- FeNi14Si [P4/mmm]: r2SCAN bare plasma frequency ωpl 4.62 eV, Fermi velocity vF (rms) 2.76 ×10⁵ m/s, λ × ρ0 9.72 ×10⁻¹⁶ Ω m², plasma frequency along the direction where it is lowest 4.55 eV, largest principal plasma frequency 4.66 eV, electrical resistivity times electron mean free path (ρ·λ) for transport along the best axis 9.33 ×10⁻¹⁶ Ω m²
- K3CdIn3Br8 [R-3m]: r²SCAN+rVV10 shifted to the HSE06 gap refractive index in the long-wavelength limit 1.90, ε∞ 3.61, index of refraction n for 589 nm light 1.98, long-wavelength birefringence 0.047, 589 nm birefringence 0.055, Abbe number Vd 16
- MgSb2Se4 [C2/m]: r²SCAN+rVV10 shifted to the HSE06 gap refractive index in the long-wavelength limit 3.08, ε∞ 9.46, index of refraction n for 589 nm light 3.68, long-wavelength birefringence 0.381, 589 nm birefringence 0.742, absorption threshold for vertical transitions at α = 1 μm⁻¹ 1.70 eV
- Ni5AlSb [P4/mmm]: r2SCAN interband ε2 at 3 eV 9.8, interband ε2 at 5 eV 7.6